- amorphous InGaZnO₄, Ga atom (bonded to 4 O; to 6 O without the defect; 2.34 Å from the defect) at an O vacancy (charge +2; the missing O was bonded to 3 In and 1 Ga; nearest metals In at 2.1 Å, Ga at 2.3 Å, In at 2.5 Å, In at 3.0 Å and Ga at 3.3 Å): r²SCAN (remark: such values missed their lab check; a learned potential made the glass; includes a lasting rearrangement of the glass) ⁷¹Ga NMR quadrupolar coupling parameter C_Q -20.0 MHz, EFG asymmetry parameter η 0.21
- non-crystalline In–Ga–Zn oxide with [In]:[Ga]:[Zn] = 2:1:1, Ga atom (bonded to 5 O; 3.54 Å from the defect) at interstitial H (charge -1; as a hydroxyl; nearest metals In at 2.8 Å, In at 2.8 Å, In at 2.9 Å, In at 3.0 Å and In at 3.1 Å): r²SCAN (remark: such values missed their lab check; a learned potential made the glass; it may ionize in a larger cell; metals trap two of the electrons, and in HSE06 such forms are almost never as stable as charge +1; includes a lasting rearrangement of the glass) ⁷¹Ga NMR quadrupolar coupling parameter C_Q -11.7 MHz, EFG asymmetry parameter η 0.68
- amorphous In-Ga-Zn oxide (In:Ga:Zn = 1:3:2), Ga atom (bonded to 4 O; 3.80 Å from the defect) at an O vacancy holding one H (charge -1; as H on metal; the missing O was bonded to 1 Ga and 3 Zn; nearest metals Ga at 1.6 Å, Zn at 1.6 Å, Ga at 2.0 Å, Ga at 3.2 Å and Ga at 3.3 Å): HSE06 on r²SCAN geometries (remark: such values missed their lab check; a learned potential made the glass; it may ionize in a larger cell; metals trap two of the electrons, and in HSE06 such forms are almost never as stable as charge +1; the sign means little, as η is near 1) ⁷¹Ga NMR quadrupolar coupling parameter C_Q -17.5 MHz
- indium gallium oxide (amorphous, 1 In per 1 Ga), Ga atom (bonded to 4 O; 2.98 Å from the defect) at interstitial H (charge -1; as a hydroxyl; nearest metals In at 2.4 Å, Ga at 2.5 Å, In at 2.5 Å, In at 2.7 Å and Ga at 3.0 Å): r²SCAN (remark: such values missed their lab check; a learned potential made the glass; metals trap two of the electrons, and in HSE06 such forms are almost never as stable as charge +1; includes a lasting rearrangement of the glass) ⁷¹Ga NMR quadrupolar coupling parameter C_Q -13.3 MHz, EFG asymmetry parameter η 0.52
- non-crystalline In–Ga–Zn oxide with [In]:[Ga]:[Zn] = 1:3:6, Ga atom (bonded to 4 O at 1.80 to 1.91 Å), sample 1, generated by quenching, no defect introduced: r²SCAN (remark: such values missed their lab check; a learned potential made the glass) ⁷¹Ga NMR quadrupolar coupling parameter C_Q 16.3 MHz, EFG asymmetry parameter η 0.72
- gallium zinc oxide (amorphous, 5 Ga per 1 Zn), Ga atom (bonded to 4 O at 1.79 to 1.86 Å), sample 2, generated by quenching, no defect introduced: HSE06 on r²SCAN geometries (remark: such values missed their lab check; a learned potential made the glass) ⁷¹Ga NMR quadrupolar coupling parameter C_Q -15.5 MHz
- non-crystalline In–Ga–Zn oxide with [In]:[Ga]:[Zn] = 4:1:1, Ga atom (bonded to 4 O; 2.84 Å from the defect) at interstitial H (charge -1; as a hydroxyl; nearest metals In at 2.6 Å, In at 2.6 Å, Zn at 2.7 Å, In at 2.8 Å and In at 2.8 Å): LAK on r²SCAN geometries (remark: such values missed their lab check; a learned potential made the glass; metals trap two of the electrons, and in HSE06 such forms are almost never as stable as charge +1) ⁷¹Ga NMR quadrupolar coupling parameter C_Q 10.5 MHz
- non-crystalline In–Ga–Zn oxide with [In]:[Ga]:[Zn] = 1:2:1, Ga atom (bonded to 5 O; 3.61 Å from the defect) at an O vacancy holding one H (charge +1; as H on metal; the missing O was bonded to 1 Ga and 3 Zn; nearest metals Zn at 1.7 Å, Zn at 1.9 Å, Zn at 2.1 Å, Ga at 2.7 Å and In at 3.5 Å): r²SCAN (remark: such values missed their lab check; a learned potential made the glass) ⁷¹Ga NMR quadrupolar coupling parameter C_Q 10.0 MHz, EFG asymmetry parameter η 0.82
- indium gallium oxide (amorphous, 1 In per 2 Ga), Ga atom (bonded to 4 O; 3.30 Å from the defect) (the higher in coupling of 2 such) at an O vacancy (charge +2; the missing O was bonded to 4 Ga; nearest metals Ga at 2.1 Å, Ga at 2.1 Å, Ga at 2.1 Å, Ga at 2.2 Å and Ga at 3.3 Å): HSE06 on r²SCAN geometries (remark: such values missed their lab check; a learned potential made the glass; the sign means little, as η is near 1) ⁷¹Ga NMR quadrupolar coupling parameter C_Q 8.4 MHz
- non-crystalline In–Ga–Zn oxide with [In]:[Ga]:[Zn] = 3:1:2, Ga atom (bonded to 4 O; 3.25 Å from the defect) at an O vacancy (charge 0; the missing O was bonded to 2 In and 2 Zn; nearest metals Zn at 1.7 Å, In at 2.0 Å, Zn at 2.3 Å, In at 2.5 Å and In at 3.2 Å): HSE06 on r²SCAN geometries (remark: such values missed their lab check; a learned potential made the glass; it may ionize in a larger cell) ⁷¹Ga NMR quadrupolar coupling parameter C_Q 19.0 MHz
- non-crystalline In–Ga–Zn oxide with [In]:[Ga]:[Zn] = 2:3:1, Ga atom (bonded to 4 O; 3.37 Å from the defect) at an O vacancy holding one H (charge -1; as H on metal; the missing O was bonded to 1 In, 2 Ga and 1 Zn; nearest metals Zn at 1.5 Å, Ga at 1.8 Å, Ga at 2.1 Å, Zn at 2.6 Å and In at 3.6 Å): LAK on r²SCAN geometries (remark: such values missed their lab check; a learned potential made the glass; metals trap two of the electrons, and in HSE06 such forms are almost never as stable as charge +1) ⁷¹Ga NMR quadrupolar coupling parameter C_Q -14.4 MHz
- amorphous Ga₂O₃, Ga atom (bonded to 4 O; 3.81 Å from the defect) at an O vacancy holding one H (charge +1; as H on metal; the missing O was bonded to 3 Ga; nearest metals Ga at 1.7 Å, Ga at 1.8 Å, Ga at 2.4 Å, Ga at 3.0 Å and Ga at 3.1 Å): LAK on r²SCAN geometries (remark: such values missed their lab check; a learned potential made the glass; includes a lasting rearrangement of the glass) ⁷¹Ga NMR quadrupolar coupling parameter C_Q -12.0 MHz
- indium gallium oxide (amorphous, 1 In per 5 Ga), Ga atom (bonded to 4 O; 3.37 Å from the defect) at an O vacancy holding one H (charge -1; as H on metal; the missing O was bonded to 3 Ga; nearest metals Ga at 1.9 Å, Ga at 2.0 Å, Ga at 2.6 Å, Ga at 3.2 Å and Ga at 3.4 Å): LAK on r²SCAN geometries (remark: such values missed their lab check; a learned potential made the glass; metals trap two of the electrons, and in HSE06 such forms are almost never as stable as charge +1) ⁷¹Ga NMR quadrupolar coupling parameter C_Q 20.2 MHz
- amorphous In-Ga-Zn oxide (In:Ga:Zn = 3:1:1), Ga atom (neighbours O at 1.82, 1.83, 1.86 and 1.94 Å; nearest metal In at 2.91 Å; 2.67 Å from the defect) at interstitial H (charge +1; as a hydroxyl; nearest metals Zn at 2.4 Å, In at 2.6 Å, Ga at 2.7 Å, In at 3.1 Å and In at 3.1 Å): LAK on r²SCAN geometries (remark: such values missed their lab check; a learned potential made the glass) ⁷¹Ga NMR quadrupolar coupling parameter C_Q -21.3 MHz, EFG asymmetry parameter η 0.82
- gallium zinc oxide (amorphous, 2 Ga per 1 Zn), Ga atom (bonded to 4 O; 3.81 Å from the defect) at an O vacancy (charge +2; the missing O was bonded to 3 Ga; nearest metals Ga at 2.0 Å, Ga at 2.2 Å, Ga at 2.4 Å, Zn at 3.1 Å and Ga at 3.1 Å): HSE06 on r²SCAN geometries (remark: such values missed their lab check; a learned potential made the glass) ⁷¹Ga NMR quadrupolar coupling parameter C_Q -11.2 MHz
- indium gallium oxide (amorphous, 3 In per 1 Ga), Ga atom (bonded to 4 O; to 5 O without the defect; 2.40 Å from the defect) at an O vacancy (charge 0; the missing O was bonded to 1 In and 2 Ga; nearest metals Ga at 1.5 Å, In at 1.9 Å, Ga at 2.4 Å, Ga at 2.7 Å and Ga at 3.5 Å): HSE06 on r²SCAN geometries (remark: such values missed their lab check; a learned potential made the glass; the sign means little, as η is near 1) ⁷¹Ga NMR quadrupolar coupling parameter C_Q -21.2 MHz
- non-crystalline In–Ga–Zn oxide with [In]:[Ga]:[Zn] = 2:1:3, Ga atom (bonded to 4 O; 3.20 Å from the defect) at an O vacancy holding one H (charge -1; as H on metal; the missing O was bonded to 2 In, 1 Ga and 1 Zn; nearest metals In at 2.1 Å, Zn at 2.1 Å, Ga at 2.1 Å, In at 2.2 Å and Zn at 3.3 Å): HSE06 on r²SCAN geometries (remark: such values missed their lab check; a learned potential made the glass; metals trap two of the electrons, and in HSE06 such forms are almost never as stable as charge +1; includes a lasting rearrangement of the glass; the sign means little, as η is near 1) ⁷¹Ga NMR quadrupolar coupling parameter C_Q -9.4 MHz
- gallium zinc oxide (amorphous, 1 Ga per 1 Zn), Ga atom (neighbours O at 1.83, 1.85 and 1.91 Å; H at 1.56 Å; nearest metal Zn at 2.85 Å; 1.56 Å from the defect) at interstitial H (charge -1; as H on metal; nearest metals Ga at 1.6 Å, Zn at 2.4 Å, Ga at 3.0 Å, Ga at 3.2 Å and Zn at 3.3 Å): HSE06 on r²SCAN geometries (remark: such values missed their lab check; a learned potential made the glass; usually not the lowest form at this charge) ⁷¹Ga NMR quadrupolar coupling parameter C_Q -21.6 MHz, EFG asymmetry parameter η 0.88
- non-crystalline In–Ga–Zn oxide with [In]:[Ga]:[Zn] = 1:4:1, Ga atom (neighbours O at 1.85, 1.85, 1.89 and 1.89 Å; nearest metal Ga at 2.98 Å; 2.15 Å from the defect) at an O vacancy (charge +2; the missing O was bonded to 1 In and 2 Ga; nearest metals Ga at 1.7 Å, Ga at 2.1 Å, In at 2.8 Å, Zn at 3.0 Å and Ga at 3.4 Å): HSE06 on r²SCAN geometries (remark: such values missed their lab check; a learned potential made the glass; the sign means little, as η is near 1) ⁷¹Ga NMR quadrupolar coupling parameter C_Q 22.9 MHz, EFG asymmetry parameter η 0.94
- non-crystalline In–Ga–Zn oxide with [In]:[Ga]:[Zn] = 4:2:3, Ga atom (bonded to 5 O; 3.15 Å from the defect) at interstitial H (charge -1; as a hydroxyl; nearest metals Ga at 2.3 Å, Zn at 2.5 Å, Zn at 2.5 Å, Zn at 2.5 Å and Ga at 2.6 Å): r²SCAN (remark: such values missed their lab check; a learned potential made the glass; it may ionize in a larger cell; metals trap two of the electrons, and in HSE06 such forms are almost never as stable as charge +1) ⁷¹Ga NMR quadrupolar coupling parameter C_Q 26.5 MHz, EFG asymmetry parameter η 0.26
- non-crystalline In–Ga–Zn oxide with [In]:[Ga]:[Zn] = 2:2:1, Ga atom (bonded to 4 O; 3.90 Å from the defect) at interstitial H (charge -1; as a hydroxyl; nearest metals In at 2.6 Å, In at 2.8 Å, In at 2.9 Å, Ga at 3.0 Å and In at 3.1 Å): r²SCAN (remark: such values missed their lab check; a learned potential made the glass; the structure isn't a minimum in HSE06; metals trap two of the electrons, and in HSE06 such forms are almost never as stable as charge +1; includes a lasting rearrangement of the glass) ⁷¹Ga NMR quadrupolar coupling parameter C_Q 15.8 MHz, EFG asymmetry parameter η 0.42